Calculated properties

* monoclinic LiYO$_{2}$, evaluated at temperature T = 300 K: DFT-r2SCAN phonon frequency below which 50% of the heat is carried for a grain size of 100 nm 92 cm^-1, phonon frequency below which 90% of the heat is carried for a grain size of 100 nm 269 cm^-1
* Mg$_{2}$NiO$_{3}$ in C2/m, evaluated at temperature T = 300 K: r2SCAN+U phonon frequency below which 50% of the heat is carried for a grain size of 100 nm 158 cm^-1, phonon frequency below which 90% of the heat is carried for a grain size of 100 nm 387 cm^-1
* Na$_{3}$ScBr$_{6}$ in P$\bar{3}$1c, evaluated at temperature T = 300 K: r2SCAN+rVV10 phonon frequency below which 50% of the heat is carried for a grain size of 100 nm 25 cm^-1, phonon frequency below which 90% of the heat is carried for a grain size of 100 nm 122 cm^-1